First-principles data

HfZrVS6 (space group R3, #146) | DFT-LDA | magnetic moment per atom 0.1 μB/atom
Cu3Au-type VIr3, Pt atom occupying an Ir lattice site, 1 out of 24 | SevenNet-l3i5 (machine-learned potential) | substitution energy 0.0 eV
VMo2TaS8 (space group Imm2, #44), neutral Ta on the Mo site, 24-atom cell, chemical potentials of the pure elements | DFT-LDA (remark: doubtful: it includes the strain energy of another functional's geometry) | formation energy -0.5 eV
Cs4CrSeS3 (space group Cm) | HSE06 hybrid DFT | E_form -1.1 eV per atom
Ta2W4Mo (space group Cm, #8), neutral Ta on the W site (site 1 of 4), 28-atom cell, chemical potentials of the pure elements | DFT (PBEsol) | formation energy -0.1 eV
AlBP2 (space group Pmn21, #31), Zn atom occupying an Al lattice site, 1 out of 8 | r²SCAN+D4 | substitution energy 0.8 eV
L10 CoNi (110) (space group P4/mmm, #123), film 5.1 angstroms in thickness | WC | near-Fermi-level density of states (DOS, window half-width ≈ 0.2 eV) 1.566 states/eV per atom | degree of spin polarisation around EF -78.13 % | maximum site-projected spin moment 1.907 μB
Sr5BiAs2 (space group Fmmm), Zn substituting for As, 1 in 8 | DFT (PBEsol) | near-Fermi-level density of states (DOS, window half-width ≈ 0.4 eV) 0.416 states/eV per atom
ZrMn4In (space group F-43m, #216) | r²SCAN+rVV10 | near-Fermi-level density of states (DOS, window half-width ≈ 0.4 eV) 0.581 states/eV per atom | degree of spin polarisation around EF -1.50 % | maximum site-projected spin moment 3.678 μB
GaAlAsSb (110) (space group Pmc21, #26), film 14.4 angstroms in thickness | DFT (PBEsol) | EA 4.0 eV
ZrRuIrAl (space group F-43m, #216) | DFT (PBEsol) | E_form -0.9 eV per atom
TaNbMoCr (space group F-43m, #216), Ag atom occupying a Mo lattice site, 1 out of 8 | DFT (PBEsol) | near-Fermi-level density of states (DOS, window half-width ≈ 0.4 eV) 0.857 states/eV per atom
TiCrP (space group P-62m) | PET-OMat-S (machine-learned potential) | bulk elastic modulus 195 GPa
Al3PAs2 (010) (space group Imm2, #44), film 17.9 angstroms in thickness | r2SCAN meta-GGA | mean nearest-neighbour (NN) spacing 2.393 Å | slab thickness between the outermost nuclei 16.29 Å | shortest interatomic contact 2.337 Å
ordered Al0.125In0.875 (space group P-6m2, #187) | HSE06 hybrid DFT | computed energy gap 0.0 eV
CdZn4Se2Te3 (space group R3m) | HSE06 hybrid DFT | computed energy gap 1.1 eV